(11-20) AlGaNP surface (R3m), slab thickness = 7.1 Å by PBE+D3(BJ) => E<sub>vac</sub> − E<sub>CBM</sub> 4.3 eV